Formula	Space group	System	Theory	Remark	Result
missing oxygen atom in amorphous In-Ga-Zn oxide with In, Ga and Zn in the atomic ratio 1:3:6	-	model 8 (154 atoms/cell)	HSE06 + transition-state theory with r²SCAN prefactors	a learned potential made the glass; not checked against measurements	log10 of the defect diffusion coefficient in cm²/s for charge state +2 at 100 °C -16.4; log10 of the defect diffusion coefficient in cm²/s for charge state +2 at 200 °C -13.3; log10 of the defect diffusion coefficient in cm²/s for charge state +2 at 300 °C -11.2; log10 of the defect diffusion coefficient in cm²/s for charge state +2 at 400 °C -9.8
single Cu atom adsorbed on a pseudomorphic Co single layer on Cu(111)	-	-	DFT (PBEsol)	the added element's arrangement is assumed	distance to the closest Co atom at the transition state for the easiest surface hop 2.29 Å; transition-state height above the clean surface's topmost atom, for the lowest-barrier hop 1.77 Å; Bader charge at the saddle point of the lowest-barrier hop 0.02 e; magnitude of the adatom's Hirshfeld magnetic moment (spin only) at the easiest hop's transition state 0.11 Bohr magnetons
reaction MoF<sub>6</sub>(g) + 3/2 N<sub>2</sub>H<sub>4</sub>(g) → Mo(s) + 3/2 N<sub>2</sub>(g) + 6 HF(g)	-	-	r²SCAN+rVV10//rev-vdW-DF2	this method missed its lab check, putting depositions too far uphill	electronic energy of reaction 1.45 eV; reaction free energy ΔG(T = 200 °C, p<sub>i</sub> = 1 bar for each gas) -2.26 eV; reaction free energy ΔG(T = 300 °C, p<sub>i</sub> = 1 bar for each gas) -2.95 eV; reaction free energy ΔG(T = 400 °C, p<sub>i</sub> = 1 bar for each gas) -3.66 eV
ZnInGaO<sub>4</sub>	R3m, no. 160	Be at the Zn position (BeZn), ordered model, q = 0, orientational average	r²SCAN + T-matrix and Boltzmann transport	this method missed its lab check; the real, disordered material conducts heat much less well	lattice thermal conductivity (LTC) with 1 × 10^17 defects/cm^3 at room temperature 24.8 W/m-K; 300 K lattice thermal conductivity at a defect density of 1E18 cm-3 24.7 W/m-K; phononic thermal conductivity at room temperature with 1 × 10¹⁹ defects per cubic centimetre 24.4 W/m-K; k<sub>ph</sub> (300 K, defect conc. 1e20 cm⁻³) 22.3 W/m-K; 300 K lattice thermal conductivity at a defect density of 1E21 cm-3 15.1 W/m-K
the gas-phase dissociative electron attachment e⁻ + InFCl → InCl + F⁻	-	-	r²SCAN-D4//ωB97X-D3(BJ)	not checked against measurements	reaction threshold energy from thermochemistry at 0 K -0.40 eV
diamond cubic Si	-	substitutional Pt (PtSi), charge -1, spin 1/2, about C1 symmetry, nucleus: Si with 4 Si at 2.35 to 2.36 Å, 5.97 Å from the atom with the most spin, mean of 2 alike	DD-PBE0 on HSE06 geometries	not the lowest state that a search found; the ground state is unsure	Voronoi atomic spin population ρ 0.032 electrons
gaseous Co(SiH3)(CO)3	-	name: tricarbonyl(silyl)cobalt	PBE0-D3(BJ)//ωB97X-D3(BJ)	-	electronic energy difference (triplet minus singlet) 0.39 eV
LuNi2Ge2	I4/mmm	-	r²SCAN + Boltzmann transport	this method missed its lab check	ρ<sub>ph</sub> along the a axis at 373 K 38.8 μΩ·cm; ρ<sub>ph</sub> along the c axis at 373 K 19.8 μΩ·cm; average electrical resistivity over crystal directions at 373 K, phonon scattering only 29.4 μΩ·cm
the gas-phase dissociation AsH(OH) → As(OH) + H	-	-	ωB97M-V//ωB97X-D3(BJ)	not checked against measurements	bond dissociation energy (BDE) at 0 K 2.81 eV
alpha-cristobalite SiO<sub>2</sub> (101) surface carrying 4.9 × 10¹⁴ single silanols/cm²	-	band of the O-H stretch of OH bonded to Si (the lower in wavenumber of 2 such; one mode per cell) at the reacting site after the step O-H* + SiH2I2 → O-SiH2I* + HI, cell area 1.6 nm²	r²SCAN+rVV10	the product may have lower forms	average length of the bonds undergoing the stretching vibration 0.967 Å; Cartesian interatomic force constant along the bond 46.8 eV/Å²
gas-phase reaction Ru(C2H5)Cp(CO) + Si(OH)2(OSiH3)2 → RuH(OSi(OH)(OSiH3)2)(C2H5)Cp(CO)	-	second reactant: a molecular model of a geminal silanol; surface modeled: silica	ωB97M-V//ωB97X-D3(BJ)	-	transmission coefficient κ (Eckart tunneling, highest TS, 100 °C) 2.5; transmission coefficient κ (Eckart tunneling, highest TS, 200 °C) 1.7; transmission coefficient κ (Eckart tunneling, highest TS, 300 °C) 1.4; transmission coefficient κ (Eckart tunneling, highest TS, 400 °C) 1.3
second transition state of Si-O bond breaking during aqueous etching of SiO<sub>2</sub> with HF (modeled by the Si(OSiH<sub>3</sub>)<sub>2</sub>Cl-OSiH<sub>3</sub> cluster)	-	3 further explicit waters, etchant at 1 mol/L, associative path; at this point: H transfer	ωB97M-V/SMD//B3LYP-D4	-	Wiberg bond index of the Si–O bond to the leaving group 0.43; intrinsic atomic orbital partial charge on the central silicon atom 1.81 e; partial charge on the leaving oxygen from intrinsic atomic orbital analysis -0.88 e
the reaction Ru(OH)* → RuO* + H* on Ru(10-11)	-	-	r²SCAN+rVV10//rev-vdW-DF2	the same calculation in rev-vdW-DF2 missed its lab check; a much lower path may exist	activation energy (E<sub>a</sub>) relative to the adsorbed reactant state 1.31 eV
exchange reaction TiI4(g) + AlCl3(g) → TiClI3(g) + AlCl2I(g)	-	-	ωB97X-D3(BJ)	-	Ti–I bond distance (reacting bond, first reactant) 2.49 Å; Ti-I Mayer BO (reacting bond, reactant 1) 1.33; Hirshfeld atomic charge on titanium in reactant 1 0.17 e; d(Al–Cl) of the reacting bond in the second reactant 2.07 Å; Al-Cl Mayer BO (reacting bond, reactant 2) 1.27; q<sub>Hirshfeld</sub>(Al) in reactant 2 0.54 e
ordered Hf<sub>0.5</sub>Zr<sub>0.5</sub>O<sub>2</sub>	Pc, no. 7	Al at the Zr position (AlZr), polar orthorhombic phase, Hf and Zr in alternate (001) planes, charge -1, atom: Al with 6 O at 1.90 to 2.11 Å, part of the defect	r²SCAN ΔSCF	such values missed their lab check, which had only other elements	Al 2p core-level binding energy shift relative to substitutional Al on the Hf site in charge state -1 0.01 eV; initial-state term of ΔE<sub>B</sub>(Al 2p) (reference: Al on the Hf site, defect charge -1) 0.00 eV; final-state component of the Al 2p CLS (vs. Al_Hf with q = -1) 0.01 eV
amorphous indium gallium zinc oxide with an atomic ratio of In:Ga:Zn = 1:1:4	-	O atom (bonded to 1 Ga and 2 Zn; 3.02 Å from the defect) at an O vacancy (charge +2; the missing O was bonded to 2 Ga and 1 Zn; nearest metals Zn at 2.6 Å, Ga at 3.0 Å, Zn at 3.1 Å, Ga at 3.1 Å and In at 3.1 Å)	LAK on r²SCAN geometries	such values missed their lab check; a learned potential made the glass; includes a lasting rearrangement of the glass	C_Q(¹⁷O) 4.55 MHz
Cu2/MoS<sub>2</sub> monolayer, freestanding, with 1 in 16 top S atoms vacant	-	most stable configuration found, no reaction with the surface	DFT (PBEsol)	the same calculation in r2SCAN+rVV10 missed its lab check; a much lower form may have been missed	energy per atom relative to the bulk metal 1.17 eV; per-atom atomization energy of the supported cluster, to free atoms and the bare surface 2.91 eV
zinc-blende GaAs	-	Cl at the As position (ClAs), charge state +2, free-carrier scattering neglected, defect concentration 1 × 10²⁰ cm⁻³	HSE06 (partly with r²SCAN force constants) + T-matrix and Boltzmann transport	the same calculation in r2SCAN missed its lab check on dopants that give free carriers; the defect's scattering is probably a little low; rough, as a distortion around the defect is nearly unstable	LTC at room temperature with the defect modelled solely by changes in interatomic force constants 21.4 W/m-K
bond-breaking step that turns adsorbed SiH<sub>2</sub>Cl<sub>2</sub> into adsorbed SiH<sub>2</sub>Cl plus chlorine adatom on Co/Si-terminated CoSi(100)	-	-	RPBE//rev-vdW-DF2	not checked against measurements	reaction energy E<sub>rxn</sub>, non-interacting separate adsorbates -0.05 eV
reaction Ti(N(CH3)2)2N* → Ti(N(CH3)2)N* + N(CH3)2* on N/Ti-terminated TiN(100)	-	-	harmonic transition-state theory on r²SCAN+rVV10//rev-vdW-DF2	the same calculation in rev-vdW-DF2 missed its lab check on barriers	log10 of the forward rate constant in s⁻¹ at 200 °C -7.9; log10 of the forward rate constant in s⁻¹ at 300 °C -4.3; log10 of the forward rate constant in s⁻¹ at 400 °C -1.7; log10 of the reverse reaction rate per site in s⁻¹ at unit coverages and 300 °C 8.2
(2×1) phase of H-covered Si(001)	-	reaction SiHCl3(g) + H* → SiHCl2* + HCl(g) (exchange with a surface group; the two bonds swap partners) at a surface Ge atom next to Ge, 2.36 nm² surface cell	transition-state theory on ωB97M-V//r²SCAN+rVV10 with a CCSD(T) cluster correction	not checked against measurements	log10 of the surface reaction rate constant in s⁻¹, starting from the adsorbed state, at 800 °C 3.4; log10 of the surface reaction rate constant in s⁻¹, starting from the adsorbed state, at 1000 °C 4.9
CH<sub>2</sub>CH* → CH<sub>2</sub>C* + H* on Rh(111)	-	-	harmonic transition-state theory on r²SCAN+rVV10//rev-vdW-DF2	the same calculation in rev-vdW-DF2 missed its lab check on barriers; the slab's lower magnetic state isn't used	log10 of the forward rate constant in s⁻¹ at 200 °C 12.4; log10 of the forward rate constant in s⁻¹ at 300 °C 12.6; log10 of the forward rate constant in s⁻¹ at 400 °C 12.6; log10 of the reverse reaction rate per site in s⁻¹ at unit coverages and 300 °C 7.3
SiO<sub>2</sub>/Si<sub>3</sub>N<sub>4</sub> interface	-	Si atom (bonded to 3 O at 1.61 to 1.63 Å and 1 Si at 2.63 Å; 1.5 Å from the defect's centre; 3.4 Å into the amorphous SiO2 from the interface) at an O vacancy (charge 0; 2.7 Å into the amorphous SiO2 from the interface) in a stack	HSE06 ΔSCF	atoms' shifts narrowly missed their lab check; one small model of the interface; the frozen core made Si's shifts 12% too large in test molecules	change in the same atom's Si 2p binding energy on introducing the defect -0.81 eV
polar orthorhombic Hf<sub>0.5</sub>Zr<sub>0.5</sub>O<sub>2</sub> containing Ge on 6.25% of cation sites and uncompensated V_O on 3.12% of O sites	-	stress-free, single Hf<sub>15</sub>Zr<sub>15</sub>Ge<sub>2</sub>O<sub>62</sub> special quasirandom structure, collective polarization reversal through the Pbcm intermediate with oxygen crossing the cation planes	HSE06 on r²SCAN+rVV10 geometries	not checked against measurements	polarisation switching barrier 168.4 meV per formula unit
TiN(001)/a-Al<sub>2</sub>O<sub>3</sub>/TiN(001) MIM structure with 5.2 added oxygen atoms per nm²	-	O vacancy (1.9 Å into the amorphous Al2O3 from the electrode's outer plane; nearest its centre are Ti at 2.2 Å, Al at 2.3 Å and O at 2.5 Å) in a stack	PBEsol on r²SCAN geometries	atoms' shifts narrowly missed their lab check; one small model of the interface; the stack has a lower, rebuilt form	defect-induced Al 2p BE shift in the initial-state approximation (one atom, 2.8 Å from the defect center) 0.50 eV; defect-induced N 1s BE shift in the initial-state approximation (one atom, 2.9 Å from the defect center) 0.16 eV; defect-induced N 1s BE shift in the initial-state approximation (one atom, 3.0 Å from the defect center) 0.15 eV; defect-induced O 1s BE shift in the initial-state approximation (one atom, 3.0 Å from the defect center) 0.08 eV; defect-induced O 1s BE shift in the initial-state approximation (one atom, 3.1 Å from the defect center) 0.32 eV; defect-induced N 1s BE shift in the initial-state approximation (one atom, 3.1 Å from the defect center) 0.07 eV
substitutional Mn (Si site) at the (110) twin boundary of NiSi in the MnP structure	-	segregant areal density 1.47 nm^-2	PBEsol + Landauer transport	the same calculation in r2SCAN missed its lab check on pure metals' clean boundaries; what a magnetic solute adds depends strongly on the functional; may not be converged	RA of the spin-up channel alone 2.56 fΩ m²; RA_↓ 2.69 fΩ m²
amorphous oxide of Ga and Zn in the atomic ratio 1:1	-	Ga atom (bonded to 4 O; 3.70 Å from the defect) at interstitial H (charge -1; as a hydroxyl; nearest metals Ga at 2.3 Å, Zn at 2.5 Å, Zn at 2.8 Å, Zn at 2.9 Å and Zn at 3.0 Å)	LAK on r²SCAN geometries	such values missed their lab check; a learned potential made the glass; metals trap two of the electrons, and in HSE06 such forms are almost never as stable as charge +1; includes a lasting rearrangement of the glass; the sign means little, as η is near 1	gallium-71 quadrupolar coupling C_Q 20.0 MHz
the reaction cyclo[C(CHCH)CHCHCHCH]* → cyclo[C(CHC)CHCHCHCH]* + H* on Co(0001)	-	-	optB88-vdW//rev-vdW-DF2	the same calculation in rev-vdW-DF2 missed its lab check	activation energy (E<sub>a</sub>) relative to the adsorbed reactant state 0.51 eV
amorphous ZrO<sub>2</sub>/amorphous SiO<sub>2</sub> heterostructure	-	Zr atom (bonded to 6 O at 1.97 to 2.82 Å; 5.2 Å into the amorphous ZrO2 from the interface) in a stack	HSE06 hybrid DFT	one small model of the interface	net charge on Zr from ground-state IAO population analysis 1.54 e
one Re atom on free-standing monolayer 1T-SnS2 with two S vacancies, one in each face and as close as they can be	-	-	r²SCAN+rVV10	this method missed its lab check	energy relative to bulk Re at its deepest site 1.57 eV; energy at the most stable site relative to an adatom on the pristine sheet -1.67 eV
Mg_Al at the 180° (10-10) domain wall in wurtzite AlN	-	IDB* in the zigzag orientation, -2% equibiaxial strain transverse to the polarization, -1 charge state, 92 Å² of boundary per defect	PBEsol on r²SCAN+rVV10 geometries	not checked against measurements; a deeper place may be missing; uncorrected for its images' field, which can attract the wall	binding energy between defect and domain wall, E<sub>b</sub> > 0 for attraction 0.049 eV
electron-impact cracking of Si(SH)<sub>3</sub> gas to Si(SH)<sub>2</sub>⁺ + SH + 2e⁻	-	-	PBE0-D3(BJ)//ωB97X-D3(BJ)	not checked against measurements	reaction threshold energy from thermochemistry at 0 K 10.65 eV